DFT results

With r2SCAN+rVV10 shifted to the HSE06 gap, we obtain for Tl<sub>2</sub>BaPuCl<sub>8</sub> [P2/m] a n (λ = 589 nm, E nearly ⊥ ab) of 1.92, a refractive index n along [010] at λ = 589 nm of 2.04 and a refractive index at 589 nm for light polarized at 9° to a of 2.05.